DFT results

[HSE06] rock-salt calcium oxide in No. 225, Pd-on-Ca substitution, site fraction 1/16 (remark: doubtful): calculated largest eigenvalue gap in the neighborhood of the Fermi level = 2.745 eV [measured: undoped CaO (Fm-3m): band gap 7.0 eV]
[BEEF-vdW] Zr4CuC2N in No. 166, neutral vacant Zr site (3-fold site), 32-site supercell, all Δμ = 0 relative to the elemental phases (remark: doubtful: it includes the strain energy of another functional's geometry): formation energy E_f = 3.9 eV
[r2SCAN] HfZrGe2As2 in No. 99, neutral Zr on the Hf site, 24-site supercell, all Δμ = 0 relative to the elemental phases: formation energy E_f = -0.3 eV
[r²SCAN+rVV10] ScCd3InO6 in No. 160, Zn-on-Cd substitution (site 2 of 3), site fraction 1/12: substitution energy E_sub = -0.9 eV
[LDA] Sn2PtS4Se2 in No. 8 (remark: doubtful): hole effective mass (harmonic mean over directions) = 0.585 m₀
[TASK] Hf4AuGeN2 in P-6m2, Ga substituting for Au, 1 in 4 (remark: doubtful): N(E) within ~0.4 eV of EF = 0.328 states/eV per atom
[vdW-DF2] Zr3Au2Al in No. 227, Li-on-Au substitution, site fraction 1/8 (remark: doubtful: it includes the strain energy of another functional's geometry): substitution energy E_sub = 0.5 eV
[r²SCAN+SOC] Sc5Si2Sb in No. 69, Lu-on-Sc substitution (4-fold site), site fraction 1/20 (remark: doubtful: it includes the strain energy of another functional's geometry): substitution energy E_sub = 0.3 eV